Computed values

VLiPO (Pmma, no. 51) by PET-OMat-S (machine-learned potential) (remark: doubtful: it relaxed to a cell whose proportions differ from the given one's by over 8%) => isotropic shear modulus μ (Hill approximation) 23.77 GPa, E_Hill 63.59 GPa, frequency of the highest optical mode at Γ in the computed cell 595.7 cm-1, νH 0.337, vL (polycrystal) 5.627 km/s, S-wave velocity of the polycrystalline material 2.788 km/s